a Si vacancy with added 3 H near the interface of SiO2 on Si(001) (model 3), 3.4 Å into the Si from interface 1 by DFT-HSE06 (remark: one site in one model; includes a wider rearrangement of the stack; not checked against measurements) -> binding energy (positive if bound) relative to 3 separate atoms of interstitial H 8.3 Å into the Si (Fermi level at the CBM of Si) 5.77 eV